DFT results

r2SCAN+rVV10 gives a vacuum-separated HfO2 (-111) slab containing 5 cation layers and constructed from the monoclinic structure (space group P21/c) (both in-plane lattice parameters strained by +3%, bare faces) (remark: not checked against measurements) a mean bond distance from surface O to its 2 nearest-neighbor cations of 1.98 angstrom, a mean net Bader charge of surface O coordinated to 2 metal atoms of -1.22 e, a mean bond distance from surface O to its 3 nearest-neighbor cations of 2.18 angstrom, a mean net Bader charge of surface O coordinated to 3 metal atoms of -1.34 e, a mean bond distance from surface O to its 4 nearest-neighbor cations of 2.22 angstrom and a mean net Bader charge of surface O coordinated to 4 metal atoms of -1.35 e.
r2SCAN+rVV10 gives a freestanding (111)-oriented ZrO2 thin film 6 cation layers thick, cut from the ferroelectric orthorhombic Pca2_1 phase (polar axis along c, clean surfaces) (remark: not checked against measurements) a ⟨dM–O⟩ for μ_2-O at the positive polar surface of 2.01 angstrom, an average net atomic charge (Bader) of oxygen with 2 cation neighbors at the polarization's positive face of -1.27 e, a ⟨dM–O⟩ for μ_3-O at the positive polar surface of 2.18 angstrom, an average net atomic charge (Bader) of oxygen with 3 cation neighbors at the polarization's positive face of -1.34 e, a ⟨dM–O⟩ for μ_4-O at the positive polar surface of 2.23 angstrom and an average net atomic charge (Bader) of oxygen with 4 cation neighbors at the polarization's positive face of -1.37 e.
r2SCAN+rVV10 predicts that a free-standing (100) slab of tetragonal (P42/nmc) Hf0.5Zr0.5O2 with 8 cation layers (clean (2×1) surface unit cell, Hf planes alternating with Zr planes, indexed to a 3.6 × 3.6 × 5.2 Å bulk cell) (remark: not checked against measurements; it may have no barrier to the lower form; only metastable) has a mean cation–O bond length for 2-coordinate O on the lower-vacuum-level side of 2.05 angstrom, an average Bader charge of O bonded to 2 cations at the surface with the lower vacuum level of -1.25 e, a mean cation–O bond length for 3-coordinate O on the lower-vacuum-level side of 2.17 angstrom and an average Bader charge of O bonded to 3 cations at the surface with the lower vacuum level of -1.31 e.
r2SCAN+rVV10 gives a free-standing (101) film of 6 cation layers cut from anatase (I41/amd) TiO2 (bare) (remark: not checked against measurements) a mean bond distance from surface O to its 2 nearest-neighbor cations of 1.83 angstrom, a mean net Bader charge of surface O coordinated to 2 metal atoms of -1.03 e, a mean bond distance from surface O to its 3 nearest-neighbor cations of 1.97 angstrom and a mean net Bader charge of surface O coordinated to 3 metal atoms of -1.21 e.